Q: What does r2SCAN+rVV10 give for Pmmn Cu3Al(001) on Pmmn Cu3Ge(001)?
A: The work of separation is 3.03 J/m², the shortest distance across is 2.54 Å and the contact potential is 0.322 eV.

Q: What does r2SCAN+rVV10 with HSE06 band edges give for a RbH(100)/InSb(100) junction?
A: The valence offset (film less substrate) is -1.99 eV and the conduction offset (film less substrate) is 1.82 eV.